Crystal; Symmetry; Case; Functional; Remark; ²⁹Si isotropic hyperfine coupling constant [MHz]; ²⁹Si anisotropic hyperfine parameter b (with A∥ = a + 2b) [MHz]
3C-carborundum; F-43m, No. 216; silicon–carbon divacancy (Va_Si–Va_C), 3C polytype, charge 0, spin 1, about C3v symmetry, nucleus: Si with 4 C at 1.83 to 1.91 Å, 1.83 Å from the atom with the most spin, mean of 6 alike; HSE; the isotropic part lacks core polarization; 10.6; -0.50
low quartz (silicon dioxide); -; carbon substituting for oxygen (C_O), charge -1, spin 1/2, about C1 symmetry, nucleus: Si with 3 O at 1.65 to 1.66 Å and 1 C at 1.74 Å, 1.74 Å from the atom with the most spin; HSE; the isotropic part lacks core polarization; 45.7; -3.80
diamond cubic Si; Fd-3m; Au on Si's site next to interstitial F, charge -1, spin 1/2, about Cs symmetry, nucleus: Si with 3 Si at 2.32 to 2.36 Å and 1 Au at 2.43 Å, with the most spin; HSE; "sensitive to the k-mesh; the isotropic part lacks core polarization"; -201; -33.0
beta-trisilicon tetranitride; P63/m, No. 176; oxygen substituting for nitrogen (O_N), charge -2, spin 1/2, on the N site with 3 Si at a mean 1.74 Å, about C1 symmetry, nucleus: Si with 3 N at 1.80 to 1.84 Å, 2.72 Å from the atom with the most spin; r²SCAN on HSE06 geometries; "this charge is never the stable one; the isotropic part lacks core polarization"; 132; -17.0
zinc-blende SiGe; F-43m; C on Si's site next to interstitial H, an ordered alloy, charge 0, spin 1/2, about C3v symmetry, nucleus: Si with 4 Ge at 2.39 to 2.40 Å, 5.81 Å from the atom with the most spin, mean of 3 alike; r²SCAN on HSE06 geometries; the isotropic part lacks core polarization; -29.5; -2.90
disilicon dinitride oxide (Si2N2O); Cmc21, No. 36; oxygen divacancy (Va_O–Va_O), charge +1, spin 1/2, about Cs symmetry, nucleus: Si with 1 O at 1.63 Å and 3 N at 1.72 to 1.75 Å, 2.99 Å from the atom with the most spin, mean of 2 alike; PBEsol on HSE06 geometries; "this charge is never the stable one; the isotropic part lacks core polarization"; -7.85; -0.87